With G0W0@ωB97X-D3(BJ)//ωB97X-D3(BJ), we obtain for gaseous ZnCl(hfac) (name: chloro(hexafluoroacetylacetonato)zinc) (remark: not checked against measurements) a binding energy of occupied level 20 (counted from the highest, with levels of like energy grouped) of 18.4 eV, a binding energy of occupied level 21 (counted from the highest, with levels of like energy grouped) of 19.0 eV, a binding energy of occupied level 22 (counted from the highest, with levels of like energy grouped) of 19.5 eV, a binding energy of occupied level 23 (counted from the highest, with levels of like energy grouped) of 19.6 eV, a binding energy of occupied level 24 (counted from the highest, with levels of like energy grouped) of 21.0 eV and a binding energy of occupied level 25 (counted from the highest, with levels of like energy grouped) of 21.7 eV. With G0W0@ωB97X-D3(BJ)//ωB97X-D3(BJ), we obtain for gaseous SnCl3(acac) (name: (acetylacetonato)trichlorotin) (remark: not checked against measurements) a binding energy of occupied level 20 (counted from the highest, with levels of like energy grouped) of 17.7 eV, a binding energy of occupied level 21 (counted from the highest, with levels of like energy grouped) of 19.7 eV, a binding energy of occupied level 22 (counted from the highest, with levels of like energy grouped) of 20.3 eV, a binding energy of occupied level 23 (counted from the highest, with levels of like energy grouped) of 23.6 eV, a binding energy of occupied level 24 (counted from the highest, with levels of like energy grouped) of 24.5 eV and a binding energy of occupied level 25 (counted from the highest, with levels of like energy grouped) of 24.5 eV. Calculations on gaseous SnCl3(OAc) (name: (acetato)trichlorotin) with G0W0@ωB97X-D3(BJ)//ωB97X-D3(BJ) (remark: not checked against measurements) yield a binding energy of occupied level 20 (counted from the highest, with levels of like energy grouped) of 34.8 eV.